Simulation summary

Q: What does MACE-MPA-0+D3(BJ) (machine-learned potential) give for an isolated sheet of WSSe (180°-twisted bilayer, S-on-W stacking)?
A: The binding energy of the two layers is 0.516 J/m².

Q: What does rev-vdW-DF2 give for an isolated sheet of GeBiSbSe4 (bilayer, one layer rotated by 180°, Se directly above Se)?
A: The binding energy of the two layers is 0.191 J/m².

Task: estimate the DFT-LDA result for an isolated sheet of CdF2 (bilayer, one layer rotated by 180°, F directly above F).
Answer: binding energy of the two layers 0.083 J/m²

Task: estimate the r2SCAN+rVV10 result for an isolated sheet of Ge2SbBiSe5 (180°-twisted bilayer, Se-on-Sb stacking).
Answer: binding energy of the two layers 0.295 J/m²

Q: What does PET-OMAD-S+D3(BJ) (machine-learned potential) give for an isolated sheet of GaSe (bilayer, one layer rotated by 180°, Se directly above Se)?
A: The binding energy of the two layers is 0.330 J/m².

Task: estimate the PET-OMAD-S+D3(BJ) (machine-learned potential) result for a sheet of InGaSeTe (two layers, parallel, Se over a hollow).
Answer: binding energy of the two layers 0.497 J/m²

Q: What does r2SCAN+D3(BJ) give for an isolated sheet of SnSSe (bilayer, parallel stacking, Se over S)?
A: The binding energy of the two layers is 0.168 J/m².

Q: What does PET-OMAD-S+D3(BJ) (machine-learned potential) give for an isolated sheet of In2SeS (bilayer, parallel stacking, S over Se)?
A: The binding energy of the two layers is 0.300 J/m².

Task: estimate the PBE+D3(BJ) result for an isolated sheet of PtSSe (180°-twisted bilayer, Se-on-Pt stacking).
Answer: binding energy of the two layers 0.485 J/m²

Q: What does PET-OMat-S+D3(BJ) (machine-learned potential) give for an isolated sheet of CdSc2Se4 (180°-twisted bilayer, Se-on-Sc stacking)?
A: The binding energy of the two layers is 0.315 J/m².

Q: What does GFN1-xTB (tight binding) give for an isolated sheet of GeC (bilayer, parallel stacking, C over C)?
A: The binding energy of the two layers is 0.147 J/m².

Task: estimate the DFT-LDA result for a sheet of CdCl2 (two layers, turned 180°, Cl over Cl).
Answer: binding energy of the two layers 0.052 J/m²

Q: What does DFT-LDA give for an isolated sheet of GeSe (bilayer, parallel stacking, Ge over Se)?
A: The binding energy of the two layers is 0.087 J/m².

Q: What does SevenNet-0+D3(BJ) (machine-learned potential) give for a sheet of PtO2 (two layers, parallel, O over a deeper O)?
A: The binding energy of the two layers is 0.371 J/m².

Q: What does PET-OMAD-S+D3(BJ) (machine-learned potential) give for a sheet of InGaS2 (two layers, turned 180°, S over Ga)?
A: The binding energy of the two layers is 0.434 J/m².

Q: What does r2SCAN+D3(BJ)+SOC give for an isolated sheet of PtS2 (bilayer, parallel stacking, S over S)?
A: The binding energy of the two layers is 0.223 J/m².

Task: estimate the rev-vdW-DF2 result for an isolated sheet of CdBr2 (bilayer, parallel stacking, Br above subsurface Br).
Answer: binding energy of the two layers 0.190 J/m²

Q: What does PET-OMat-S+D3(BJ) (machine-learned potential) give for a sheet of BiSbSe3 (two layers, turned 180°, Se over Sb)?
A: The binding energy of the two layers is 0.341 J/m².

Q: What does PET-MAD-S 1.6+D3(BJ) (machine-learned potential) give for an isolated sheet of SbGaSe2S (180°-twisted bilayer, Se-on-Sb stacking)?
A: The binding energy of the two layers is 0.375 J/m².

Q: What does optB88-vdW give for a sheet of InGaO2 (two layers, turned 180°, O over In)?
A: The binding energy of the two layers is 0.820 J/m².

Task: estimate the PBE+D3(BJ) result for an isolated sheet of InScSTe2 (bilayer, parallel stacking, S over Te).
Answer: binding energy of the two layers 0.245 J/m²

Task: estimate the PET-OMAD-S+D3(BJ) (machine-learned potential) result for an isolated sheet of PtSe2 (bilayer, parallel stacking, Se over Se).
Answer: binding energy of the two layers 0.466 J/m²